amorphous InGaZnO4 (cooled at 270 K/ps), O atom (bonded to 1 Ga and 2 Zn at 1.81 to 2.02 Å), defect-free, quenched sample 5 by LAK on r2SCAN geometries (remark: such values missed their lab check; a learned potential made the glass) => NQCC C_Q for ¹⁷O 4.03 MHz